PbSi3C2Ge2 in P3m1, trigonal was studied in GFN1-xTB (tight binding), where its DOS within ~0.2 eV of EF equals 0.206 states/eV per atom.
PtAuSn8 in C222, orthorhombic was studied in PBE+SOC (remark: doubtful), where its DOS within ~0.2 eV of EF equals 0.438 states/eV per atom.
Within GFN1-xTB (tight binding), Ge3C2 in Imm2, orthorhombic (at a pressure of 4 GPa) is found to have a DOS within ~0.2 eV of EF of 0.131 states/eV per atom.
NbW5 in Cmmm (at 6 GPa) was studied in GGA-PBE, where its DOS within ~0.2 eV of EF equals 0.409 states/eV per atom.